Calculations on C18H32CuN2O8P2 in P-1, No. 2 with r2SCAN+rVV10 yield a bulk modulus B0 of 21 GPa.
With r2SCAN+U, we obtain for Tl4Mg3MnF12 in Im-3m, No. 229 an avg. Bader vol. (Tl) of 23.9 Å^3, an avg. Bader vol. (Mg) of 4.7 Å^3, an avg. Bader vol. (Mn) of 9.6 Å^3 and an avg. Bader vol. (F) of 13.4 Å^3.
Calculations on Gd6MnSi2S14 in P3, No. 143 with r2SCAN meta-GGA yield a principal component of the electric field gradient at the manganese site of -0.16 ×10²¹ V/m², an asymmetry parameter of the electric field gradient at Mn of 0.00, a Mn quadrupolar coupling constant CQ (absolute value) of 1.27 MHz and a Mn NQR frequency ν_NQR (highest line) of 0.382 MHz.
With r2SCAN meta-GGA, we obtain for SrCaCu in C2/m (remark: metallic, and in good metals electrons carry most of the heat) a bulk/shear modulus ratio of 1.93, a compressional wave velocity of 3.39 km s⁻¹, a shear wave velocity of 1.88 km s⁻¹, a mean sound speed of 2.09 km s⁻¹, a Debye temperature θD of 193 K and a minimal lattice thermal conductivity (k_min) of 0.38 W/(m·K).
With r2SCAN meta-GGA, we obtain for Sc2Ni3Pt3 in Pmmm, No. 47 a principal component of the electric field gradient at the scandium site of 0.99 ×10²¹ V/m², an asymmetry parameter of the electric field gradient at Sc of 0.85, a Sc quadrupolar coupling constant CQ (absolute value) of 5.29 MHz and a Sc NQR frequency ν_NQR (highest line) of 1.05 MHz.
Calculations on Rh2Zn2Ga in P4/mbm with r2SCAN meta-GGA yield a mean Bader charge on rhodium atoms of -0.65 e, a mean Bader charge on zinc atoms of 0.41 e and a mean Bader charge on gallium atoms of 0.49 e.
Calculations on LaMg2Bi2 in Cmcm, No. 63 with r2SCAN+rVV10 yield a ħω_p of 4.21 eV, a square root of the mean-square Fermi velocity of 8.12 ×10⁵ m/s, an interconnect figure of merit ρλ of 24.3 ×10⁻¹⁶ Ω m², a min. plasma freq. of 1.22 eV, a largest principal plasma frequency of 5.11 eV and a ρλ product along the best axis of 16.5 ×10⁻¹⁶ Ω m².
Calculations on CsMo(SO4)2 in P-3, No. 147 with r2SCAN+U yield an in-plane electron effective mass m*ab of 5.5 mₑ.